Computed values

DFT-r2SCAN predicts that orthorhombic Bi2Sr2Zn [Ibam, orthorhombic] ([001] axis strained by +2.4%, remaining dimensions unchanged) has a mean distance to the nearest neighbour of 3.025 Å, a shortest distance from Bi to its first shell of neighbours of 2.845 Å and a longest distance from Bi to its first shell of neighbours of 2.845 Å. DFT-PBE gives stannite CFTS ([110] axis strained by +4.5%, remaining dimensions unchanged) a mean distance to the nearest neighbour of 2.359 Å, a shortest distance from S to its first shell of neighbours of 2.325 Å and a longest distance from S to its first shell of neighbours of 2.564 Å. DFT-PBEsol gives a nanosheet of ordered Ge0.5Sn0.5Se2 (keeping the ZrSnSe4 lattice) a mean distance to the nearest neighbour of 2.623 Å, a height between the outermost atoms of 3.068 Å and a mean distance from the Ge site to its 6 nearest neighbours of 2.606 Å. DFT-PBEsol gives tetragonal NdSb (neodymium antimonide) [I4/mmm, tetragonal] (shear strain of +4.5% between the [100] and [001] directions) a mean distance to the nearest neighbour of 3.153 Å, a shortest distance from Sb to its first shell of neighbours of 3.153 Å and a longest distance from Sb to its first shell of neighbours of 3.159 Å. DFT-PBEsol gives orthorhombic AsNbPTa [Imm2, orthorhombic] (shear strain of +6.75% between the [001] and [010] directions) a mean distance to the nearest neighbour of 2.528 Å, a shortest distance from Nb to its first shell of neighbours of 2.518 Å and a longest distance from Nb to its first shell of neighbours of 2.604 Å. DFT-PBE predicts that a sheet of HfZrSnS6 (-1.2% biaxial strain in its plane) has a mean distance to the nearest neighbour of 2.558 Å, a height between the outermost atoms of 2.965 Å, a shortest distance from Hf to its first shell of neighbours of 2.551 Å and a longest distance from Hf to its first shell of neighbours of 2.551 Å. DFT-PBE gives thortveitite-type yttrium disilicate (shear strain of +2.25% between the [010] and [100] directions) a mean distance to the nearest neighbour of 1.759 Å, a shortest distance from Y to its first shell of neighbours of 2.239 Å and a longest distance from Y to its first shell of neighbours of 2.343 Å. DFT-PBE predicts that orthorhombic CaF2 (calcium fluoride) [Pmc2_1, orthorhombic] (shear strain of +2.25% between the [100] and [010] directions) has a mean distance to the nearest neighbour of 2.284 Å, a shortest distance from Ca to its first shell of neighbours of 2.220 Å and a longest distance from Ca to its first shell of neighbours of 2.448 Å.